Formula & Symmetry & Case & Functional & Remark & Result \\
\hline
β-Ga2O3 & - & C_O-Hf_Ga & HSE06 & the host may rearrange around C_O–Hf_Ga(+3); the host may rearrange around C_O(+2) & binding energy (positive if they attract) (C_O(+2) + Hf_Ga(+1) → C_O–Hf_Ga(+3)) -1.20 eV \\
A-La2O3 & - & N_O-H_i & r²SCAN & - & binding energy (positive if they attract) (N_O(-1) + H_i(+1) → N_O–H_i(0)) 1.51 eV; binding energy (positive if they attract) (N_O(-1) + H_i(-1) → N_O–H_i(-2)) -0.08 eV \\
c-BAs & - & V_As-V_B & HSE06 & v_As–v_B(-1) can rearrange into a lower defect; v_As–v_B can rearrange into a lower defect; v_As(0) can rearrange into a lower defect & binding energy (positive if they attract) (v_As(0) + v_B(-1) → v_As–v_B(-1)) 2.62 eV \\
monoclinic HfO2 & P21/c, #14 & C_O-Ti_Hf & HSE06 & some electrons of C_O–Ti_Hf(-3) may be the host's own & binding energy (positive if they attract) (C_O(-2) + Ti_Hf(-1) → C_O–Ti_Hf(-3)) -0.57 eV \\
zinc-blende SiGe & - & B_Ge-P_Si, an ordered alloy & HSE06 & P_Si(+1) can rearrange into a lower defect & binding energy (positive if they attract) (B_Ge(-1) + P_Si(+1) → B_Ge–P_Si(0)) 0.23 eV \\
GaN & - & In_Ga-H_i & HSE06 & - & binding energy (positive if they attract) (In_Ga(0) + H_i(+1) → In_Ga–H_i(+1)) 0.15 eV; binding energy (positive if they attract) (In_Ga(0) + H_i(-1) → In_Ga–H_i(-1)) 0.16 eV \\
AlAs & - & O_As-Te_As & HSE06 & - & binding energy (positive if they attract) (O_As(+1) + Te_As(+1) → O_As–Te_As(+2)) -0.19 eV \\
fluorite CaF2 & - & O_F-F_i & HSE06 & - & binding energy (positive if they attract) (Fermi level at mid-gap) -0.34 eV; binding energy (positive if they attract) (between neutral defects) 2.10 eV \\